According to r2SCAN meta-GGA, a substitutional niobium impurity at the aluminum site (Nb_Al) in YAl3N4 (space group Cm) (ordered alloy, Wyckoff position 2a, coordinated by 4 N at an average distance of 1.95 Å) has a shortest Nb–N bond length, q = +2 of 1.90 Å, a distance of the Nb atom from the lattice site, charge +2 of 0.15 Å, a shortest Nb–N bond length, q = +1 of 2.01 Å, a distance of the Nb atom from the lattice site, charge +1 of 0.24 Å, a shortest Nb–N bond length, q = 0 of 2.07 Å and a distance of the Nb atom from the lattice site, charge 0 of 0.27 Å.
According to r2SCAN+rVV10//rev-vdW-DF2, CH3CH(CH3)OH* dissociation to CH3CH(CH3)O* and H* on the PhEt-covered Mo(110) surface (1.7 PhEt/nm²) (1.75 nm² cell, PhEt: ethylbenzene) (remark: the same calculation in rev-vdW-DF2 missed its lab check on clean surfaces' barriers; the search may have missed a lower arrangement of the layer) has an intrinsic activation energy of the surface step, from the adsorbed reactant of 0.25 eV.
According to TASK, H_i near the a-La2O3/a-HfO2 interface (amorphous La2O3 layer, 0.7 Å away from interface 1, bonded to 1 oxygen when the charge is +1, and to 1 hafnium and 2 lanthanum when it is -1) (remark: one site in one model; not converged with the cell's size; its depth differs with its charge; the same calculation in HSE06 missed its lab check) has a Fermi level above the amorphous La2O3 VBM at which charge states +1 and -1 have equal formation energy of 2.24 eV.
At the r2SCAN meta-GGA level, an In atom (bonded to 5 O; to 6 O without the defect; 2.46 Å from the defect) at an O vacancy (charge +2; the missing O was bonded to 3 In and 1 Zn; nearest metals Zn at 1.8 Å, In at 2.5 Å, In at 2.7 Å, In at 2.7 Å and Zn at 3.0 Å) in amorphous In-Zn-O with In:Zn = 1:1 (remark: not checked against measurements; a learned potential made the glass; includes a lasting rearrangement of the glass; without the cell's charged background, about 0.2 eV higher per unit of positive charge; with the core hole its sign may differ) shows an initial-state indium 1s core-electron binding energy minus its mean value in the film without defects of 0.44 eV and an initial-state indium 1s core-electron binding energy minus that of the same atom without the defect of 0.33 eV.
According to r2SCAN meta-GGA, one Bi interstitial in porous carbon-doped oxide (SiCOH) with a methyl-to-Si ratio of 2/3 (charge state -1, averaged over the lowest-energy site in each cell) (remark: the glass is a bond-switching model) has a Bader charge on the Bi atom of -0.14 e and a total magnetic moment of 0.0 Bohr magnetons.
At the PBE0-D3(BJ)//ωB97X-D3(BJ) level, the gas-phase conversion of NiCl2 to Ni(SiCl3)Cl via silylation by SiHCl3 with release of HCl (remark: not checked against measurements; an atom bridges the metal and another atom in the product) shows a ΔH of reaction at 298 K of 99.2 kJ/mol.
According to optB88-vdW//rev-vdW-DF2, a SiHCl3 adsorbate on Si-terminated Mo3Si(110) bearing 17.7 Mo atoms nm⁻² (surface cell area 1.35 nm²) (remark: the same calculation in rev-vdW-DF2 missed its lab check on clean surfaces; an adsorbed state may be short-lived; it may split as it lands) has an Ead (negative = bound) of -1.28 eV and a change in adsorption energy relative to the clean surface (positive = weaker binding) of -0.72 eV.
According to LC-ωPBE-D3(BJ)/SMD//B3LYP-D4, the aqueous cleavage of the Si-Ge bond of Si(OH)F2-GeH3 (a cluster model of SiGe) by HF2⁻ (3 further explicit waters, etchant at 1 mol/L, associative path) (remark: this method missed its lab check) has a Gibbs energy of the fourth intermediate relative to the separated reactants, with the bond broken and a new group on the center, 25 °C of 26.1 kJ/mol and a Gibbs free energy of the product complex relative to the separated reactants at 25 °C of -107.6 kJ/mol.